(NO₂)CoNF₄ [P1̄, triclinic] by r²SCAN+U+rVV10 -> maximum local magnetic moment 3.07 Bohr magnetons, magnetisation μ0M 0.00 T, energy advantage of parallel spin alignment over the best alternative arrangement -77 meV per magnetic atom
Rb2MnO4 [C2/m] by r²SCAN+U (remark: the magnetic order is undecided) -> maximum local magnetic moment 0.82 Bohr magnetons, magnetisation μ0M 0.09 T, energy advantage of parallel spin alignment over the best alternative arrangement 0.0 meV per magnetic atom